{"compound": "Co5GeB2", "space_group": "I4/mcm", "method": "r²SCAN", "compression modulus [GPa]": 219}
{"compound": "YCu2ScTe2Se2", "space_group": "P3m1", "system": "Cu vacancy", "method": "the study of a defect (r²SCAN, against HSE06's band edges)", "defect formation enthalpy at mid-gap EF under the growth conditions most favourable to the defect [eV]": -0.51}
{"compound": "La₆Rh₅(112)", "space_group": "Pnnm, no. 58", "method": "r²SCAN", "workfunction [eV]": 2.86}
{"compound": "YThGe₂", "space_group": "Amm2, no. 38", "method": "r²SCAN", "mass density [g cm⁻³]": 7.88, "energy relative to competing phases [meV/atom]": 92, "cohesive energy per atom [eV/atom]": 5.31, "DOS at the Fermi level [per eV per atom]": 0.50}
{"compound": "Zr₂TiN₄", "space_group": "Pnma, no. 62", "method": "r²SCAN", "mass density [g cm⁻³]": 5.84, "energy relative to competing phases [meV/atom]": 55, "cohesive energy per atom [eV/atom]": 6.75}
{"compound": "Ge2Se3S", "space_group": "C2", "system": "(110) surface", "method": "r²SCAN+rVV10", "remark": "from the mean of two faces 0.3 eV apart", "IE (semilocal DFT) [eV]": 6.25, "EA (semi-local DFT) [eV]": 4.35}
{"compound": "LuSI", "space_group": "Pmmn", "method": "HSE06", "calculated Eg [eV]": 3.67}
{"compound": "HfZr₂O₆", "space_group": "Pca2₁, no. 29", "method": "r²SCAN", "formation energy per atom [eV/atom]": -3.74}
{"compound": "Tl₁₂Ru₁₂O₄₁", "space_group": "Imm2, no. 44", "method": "r²SCAN", "shear elastic modulus [GPa]": 80, "Young's modulus (Y) [GPa]": 207}
{"compound": "Ca3Mg3Te2O12", "space_group": "Ia-3d", "system": "ion: Mn2+, site: Ca", "method": "r²SCAN+U, scaled to measurement", "Mn²⁺ luminescence energy from r2SCAN+U [eV]": 1.94}
{"compound": "GaAl₃O₆", "space_group": "Pc, no. 7", "method": "r²SCAN", "magnetization M [μB per atom]": 0.00}
{"compound": "LiZnGaAs₂", "space_group": "P4̄m2, no. 115", "method": "r²SCAN+rVV10", "mass density [g cm⁻³]": 5.04, "cohesive energy per atom [eV/atom]": 3.00}